Simulation summary

## H/Ge(100)-(2×1) at one H per dimer atom, reaction Ge-H* + SiCl4 → Ge-Cl* + SiHCl3, simulation cell cross-section 1.28 nm²
HSE06-D3(BJ)//r2SCAN+rVV10 results
remark: r2SCAN+rVV10 missed its lab check on barriers
activation barrier (from the adsorbed state): 1.43 eV
transition-state energy (relative to the separated reactants): 0.93 eV

## disordered RuO₂ layer on Ru(0001), with 3.8 OH per nm² (a model of ruthenium's native oxide), bis(ethylcyclopentadienyl)ruthenium adsorbed on a full inhibitor layer of aniline (bound by aniline + OH* → C6H6N* + H2O; 3.8 per nm²), less one molecule per cell,, simulation cell cross-section 1.57 nm²
rev-vdW-DF2//r2SCAN+rVV10 results
remark: not checked against measurements; its electronic state is in doubt; one patch of a glass that a learned potential made
molecular adsorption energy (negative if bound): -1.12 eV

## Ru(0001)-(2×2)-O (0.25 ML, hcp sites), HfCl4 adsorbed on a full inhibitor layer of aniline (bound by aniline → C6H6N* + ½ H2; 4.0 per nm²), simulation cell cross-section 1.76 nm²
r2SCAN+rVV10 results
shortest distance from the molecule's Hf to an inhibitor's C: 3.19 Å
height of the precursor's Hf above the undisturbed layer's top heavy atom: 1.9 Å
net Bader charge of the adsorbed molecule: -0.03 e

## (111)-oriented TiN terminated by a full monolayer of NH instead of the next plane of nitrogen, reaction Ru(tmm)(CO)3 → Ru(tmm)(CO)2* + CO (Ru(tmm)(CO)3 = tricarbonyl(trimethylenemethane)ruthenium), surface cell area 0.93 nm², p = 10 Pa
transition-state theory on optB88-vdW//r2SCAN+rVV10 results
remark: r2SCAN+rVV10 missed its lab check on sticking probabilities; a product has no bond to the surface, and might desorb
log10 of the reverse rate constant in s⁻¹ (250 °C): 9.0